First-principles data

[a test of r2SCAN's magnetic order (no splitting calculated)] Cs₂Co₃S₄ (Ibam): mean AM spin splitting at the HSE06 level = 0.000 eV
[r2SCAN meta-GGA] Sr₃Mg₃Sb₄ (I-43d): net magnetization = 0.00 Bohr magnetons per atom
[r2SCAN meta-GGA] BaSbO₃ (R-3): formation energy from the elements = -2.20 eV per atom
[r2SCAN+D4] NH₄PBr₄ (P-1): calculated minimum direct band gap = 3.26 eV
[r2SCAN meta-GGA] CeAg₃Al₆ (P6/mmm): formation energy from the elements = -0.16 eV per atom
[r2SCAN meta-GGA] LaMn₂Ni₃ (P6/mmm): formation energy from the elements = -0.24 eV per atom
[r2SCAN+rVV10] Tl₂CO₃ (thallium carbonate) (C2/m): crystal density = 7.60 g/cc, crystal binding energy relative to isolated atoms = 4.74 eV per atom; vs observed: density = 7.11 g/cm³ (monoclinic, 298 K)
[r2SCAN meta-GGA] spinel MgTi₂S₄ (Fd-3m): atomic volume = 19.8 Å^3/atom
[r2SCAN meta-GGA] CsFe(OH)F₃ (Pnma): crystal density = 4.38 g/cc, energy relative to competing phases = 7 meV atom⁻¹, crystal binding energy relative to isolated atoms = 4.22 eV per atom
[DFT (PBE)] Gd₅Si₂Sb₂ (Cmce): maximum on-site magnetic moment = 7.20 Bohr magnetons, saturation magnetisation μ_0M_s = 1.77 T, absolute DOS spin polarization at EF = 13 %, energy change from FM to the most stable non-FM ordering = 11 meV per magnetic atom
[PBE+U] NiTcO3 (R-3): net magnetization = 0.00 Bohr magnetons per atom
[r2SCAN meta-GGA] RbTlTe₂ (I-4m2): net magnetization = 0.00 Bohr magnetons per atom